Within r2SCAN+U, GaFe2Ba3O9 (P-3m1, #164) is found to have a permittivity at 633 nm (ε1) of 1.4 and a permittivity at 633 nm (ε2) of 3.5.